Computed values

Crystal & System & Theory & Remark & Ionisation energy (mean of both faces) [eV] & Electron affinity (mean of both faces) [eV] & Theoretical band gap (counting any surface states) [eV] \\
\hline
nonpolar o-phase (Pbcn) HfO₂ (110) film with 4 layers of metal ions and vacuum on both sides & top and bottom surfaces each with 3 H₂O added per 39 Å², Miller indices of the 4.9 × 5.7 × 5.2 Å cell & r2SCAN+rVV10 & not checked against measurements; some molecules are loosely bound and turn easily; sensitive to the arrangement of H; the k-mesh can miss a band edge & 7.46 & 1.94 & 5.5 \\